DFT results

Hf3MoN4 (space group Pmm2) by r2SCAN+rVV10 -> atomic volume 11.1 Å3/atom
V3Mo5 (space group Im-3m) by GGA-PBEsol -> electron-phonon resistivity at 300 K 4.9 μΩ cm
MgLaNi2P2 (space group P-3m1) by r²SCAN -> c-axis resistivity–mean free path product 15.54 10⁻¹⁶ Ω m²
MgLu2HfO6 (space group R3) by GGA-PBEsol (remark: without LO-TO splitting) -> highest optical phonon frequency at Γ 660 cm^-1
CaYSb (space group P4/nmm) by HSE -> near-Fermi-level density of states (DOS, window half-width ≈ 0.2 eV) 0.249 states/eV per atom
K2MgSnSe4 (space group I-4) by PET-OMAD-S (machine-learned potential) (remark: without LO-TO splitting) -> highest optical phonon frequency at Γ 302 cm^-1
Hf2CoPtGe2 (space group P3m1) by GGA-PBEsol -> elastic stiffness constant C33 217.1 GPa, elastic stiffness constant C44 89.88 GPa, intraband plasma frequency ω_p (isotropic average) 2.503 eV, ħω_p,ab 2.828 eV, c-axis Drude plasma frequency 1.677 eV, direction-averaged ρλ 24.95 10⁻¹⁶ Ω m²
SrAu2Al2 (space group I4/mmm) by MACE-MPA-0 (machine-learned potential) -> atomic volume 21.9 Å3/atom